Calculated properties

crystal, space group, case, method, remark, result, observed
orthorhombic CaI2, Pnnm, -, DFT-PBEsol, without LO-TO splitting, highest Γ-point phonon frequency 194 cm^-1, -
w-BN, -, +1.2% biaxial strain in the (0001) plane, DFT-PBE, -, strain component in the direction normal to (0001) -0.138 %, -
SiC, P-6m2, started as WC type, GFN1-xTB (tight binding), -, electronic DOS in a window of about ±0.2 eV centered on the Fermi energy 0.402 states/eV per atom; ⟨vF⟩ 5.727 10⁵ m/s; energy relative to the P-6m2 phase 957.1 meV per atom, -
orthorhombic FeCo, Imma, -, DFT-PBEsol, -, electronic DOS in a window of about ±0.2 eV centered on the Fermi energy 0.708 states/eV per atom; ⟨vF⟩ 3.734 10⁵ m/s; electron spin polarization in an energy window around EF -58.64 %; largest single-site spin moment (m_max) 2.592 Bohr magnetons, "FeCo (ordered CsCl type, Pm-3m): ordered moment 3.05 μB (for Fe, approximate)"
orthorhombic SnPd2Au2Sb, Pmm2, -, DFT-r2SCAN, -, electronic DOS in a window of about ±0.4 eV centered on the Fermi energy 0.435 states/eV per atom, -
orthorhombic tridymite (SiO2), C2221, +2% biaxial strain in the (001) plane, RPBE, -, E_strain 2.606 meV per atom; mean in-plane stress (negative in compression) 1.443 GPa, -
orthorhombic AlGaInN3, Imm2, "+3.6% biaxial strain in the (001) plane, other dimensions held", PET-OMat-S (machine-learned potential), -, E_strain 32.68 meV per atom; mean in-plane stress (negative in compression) 10.66 GPa, -
tetragonal NiCo7Fe8, P4/mmm, +1% biaxial strain in the (001) plane, MEAM (force field), -, E_strain 0.965 meV per atom; mean in-plane stress (negative in compression) 1.361 GPa, -
orthorhombic TiB, Pnma, +6.75% shear strain between [001] and [010], DFT-PBE, -, electronic DOS in a window of about ±0.2 eV centered on the Fermi energy 0.518 states/eV per atom, -
cubic ordered Si0.5Sn0.5, Fm-3m, -, DFT-r2SCAN, -, electronic DOS in a window of about ±0.2 eV centered on the Fermi energy 0.511 states/eV per atom; ⟨vF⟩ 13.06 10⁵ m/s, -
tetragonal In2AgCoBa, I4mm, -, DFT-PBEsol, doubtful, net spin moment 0.07 Bohr magnetons per atom, -
TiSSe, -, sheet, DFT (LDA), -, nearest-neighbor distance averaged over all atoms 2.422 Å; out-of-plane distance between the outermost atoms 2.963 Å; a-axis lattice constant 3.375 Å; avg. NN distance at the Ti site (6 neighbors) 2.450 Å, -